DFT results

## C$_{16}$H$_{12}$S$_2$ in P2$_1$, No. 4
rVV10 results
remark: doubtful
electron band mass: 7.21 m₀

## Ca2 Cr1 I1 O3 in P4/nmm, No. 129, lattice fixed to that of Ca$_2$CrO$_3$Br
rVV10 results
electron band mass: 0.87 m₀

## Cd1 Mg3 S3 Se1 in Amm2, No. 38
r²SCAN results
electron band mass: 0.23 m₀

## Hf2 S4 Se6 Sn3 in P3m1, No. 156, +0.75% (0001) biaxial strain
rev-vdW-DF2 results
electron band mass: 0.54 m₀

## Al1 Ga1 N2 in Cm, No. 8
GGA-PBEsol results
electron band mass: 0.24 m₀

## Pb4 S1 Se3 in Cmmm, No. 65
GGA-PBEsol results
remark: doubtful: the gap is so narrow that the bands may be inverted
electron band mass: 0.13 m₀

## Rh4Sb4SeS3 in R3, -1.5% biaxial strain in the (0001) plane
SCAN+rVV10 results
electron band mass: 2.58 m₀

## C4 Hf1 Si1 Zr2 in P3m1, No. 156
HSE results
electron band mass: 0.54 m₀

## magnesium titanate in Cmcm, No. 63, lattice fixed to that of MgSiO$_3$
WC results
electron band mass: 0.88 m₀

## Mg2ZrSnO6 in R3
WC results
electron band mass: 0.46 m₀

## Sr2Ca2Sb2S in I4/mmm
MS-PBEl results
electron band mass: 0.29 m₀

## SrAg2GeS4 in Pmn21
r²SCAN results
electron band mass: 0.23 m₀

## barium dititanate in Pnma, No. 62, -0.75% (100) biaxial strain
GGA-PBEsol results
electron band mass: 1.74 m₀

## AlSbSe in P21/m
MS2 results
electron band mass: 0.60 m₀

## C$_6$H$_4$BrNO$_3$ in P2$_1$/c, No. 14
rVV10 results
remark: doubtful
electron band mass: 2.33 m₀

## Mg3Cd2HgSe6 in P3m1, at 2 GPa
TASK results
electron band mass: 0.22 m₀

## Li2Al2SeTe3 in C2
GGA-PBEsol results
electron band mass: 0.36 m₀

## silver dichromate in C2/m, No. 12
MS0 results
remark: doubtful
electron band mass: 1.22 m₀

## niobium pentoxide in P$\bar{1}$, No. 2
rev-vdW-DF2 results
electron band mass: 1.42 m₀
lab value: Nb2O5 (phase not stated): electron mass = 3 m_e (density-of-states)

## NaLiV2S4 in P-3m1
r²SCAN results
electron band mass: 0.88 m₀

## Al1 As4 Ga5 P2 in Pmm2, No. 25
optB88-vdW results
electron band mass: 0.06 m₀

## Ag1 Al1 Si1 Te4 in I$\bar{4}$, No. 82
WC results
electron band mass: 0.48 m₀

## silver metavanadate in R$\bar{3}$, No. 148
revTPSS results
electron band mass: 2.29 m₀

## Bi1 Na2 O4 Y1 in P2/m, No. 10
OFR2 results
electron band mass: 0.46 m₀